First-principles data

Formula  Case  Functional  Remark  Bader charge on Cl in the ground state [e]  QTAIM charge of Cl in the presence of the core hole, including the hole's charge [e]  Core-hole-induced increase in the adsorbate's Bader electron count (overestimates CT)
CoSi<sub>2</sub>(111) (bare, Si-Co-Si termination)  Cl atom (bonded to Mo, and to Si and Co of the surface; one of 2 alike) of intact adsorbed MoCl5, coverage 0.91 per nm²  r2SCAN on r2SCAN+rVV10 geometries  at best metastable, as a reacted form is lower  -0.57  -0.05  0.62